Simulation summary

formula  symmetry  functional  result
orthorhombic Ba2TaN3  Cmce  r2SCAN meta-GGA  hole mass along the a-axis 1.1 mₑ; effective mass of holes in the c direction 2.8 mₑ; m_h* (∥ b) 3.6 mₑ
monoclinic TlGeClF2  P21/m  r2SCAN+rVV10  m* of holes at 14° from the a-axis 0.66 mₑ; m* of holes at 14° from the normal to (001) 1.2 mₑ; m_h* (∥ b) 3.3 mₑ
orthorhombic Cs2LiVO4  Cmc21  r2SCAN meta-GGA  hole mass along the a-axis 2.9 mₑ; effective mass of holes in the c direction 17 mₑ
monoclinic Na2TiSe3  P21/m  r2SCAN meta-GGA  m_h* (∥ b) 0.49 mₑ; m_h* at 9° from [101] 1.3 mₑ; m_h* at 8° from [10−1] 1.6 mₑ
C5H7CdCl2NO2  P212121  r2SCAN+rVV10  m_h* (∥ b) 0.78 mₑ; hole mass along the a-axis 34 mₑ
monoclinic Rb3Sc2CrTe6  C2/m  r2SCAN+rVV10  hole mass along the a-axis 0.32 mₑ; m_h* (∥ b) 0.34 mₑ; hole effective mass perpendicular to the ab plane 3.5 mₑ
orthorhombic Ba2InSbTe5  Pnma  r2SCAN+rVV10  m_h* (∥ b) 0.32 mₑ; hole mass along the a-axis 0.57 mₑ; effective mass of holes in the c direction 5.1 mₑ
monoclinic Rb2IrH7  C2/c  r2SCAN meta-GGA  m_h* (14° from c) 34 mₑ; m_h* (∥ b) 50 mₑ
LuF3  P-3m1  r2SCAN meta-GGA  in-plane (ab) hole effective mass 3.5 mₑ; effective mass of holes in the c direction 1.6 mₑ
YHfF7  P21  r2SCAN meta-GGA  m_h* (∥ b) 7.2 mₑ
tetragonal Ba2ZnS2F2  P-4m2  r2SCAN meta-GGA  in-plane (ab) hole effective mass 1.3 mₑ
tetragonal Rb2Li2TiSe4  P42/mcm  r2SCAN+rVV10  in-plane (ab) hole effective mass 1.2 mₑ; effective mass of holes in the c direction 0.80 mₑ